{"compound": "triclinic SnSiGeO6", "space_group": "P1", "method": "r2SCAN", "mean distance from Sn to its 4 nearest neighbours [Å]": 1.941}